Crystal, Case, Functional, γ_surf [J/m²]
L10 FePd, "(110) face, thickness t = 9.6 Å", MEAM (force field), 2.06